tetragonal NbAl₃ (niobium trialuminide) (I4/mmm), interstitial H, most favorable position, H surrounded by 1 Nb and 4 Al atoms
functional: r2SCAN meta-GGA
shortest H-Nb distance: 1.84 Å
shortest H-Al distance: 2.01 Å
distance of H from the nearest ideal Nb site: 1.84 Å